DFT results

Al2Si2S5O [Cm]
functional: LAK
formation energy: -1.17 eV/atom

TiCdCu₂S₂Se₂ [Fmm2, #42]
functional: LDA
remark: doubtful: it includes the strain energy of another functional's geometry
formation energy: -0.65 eV/atom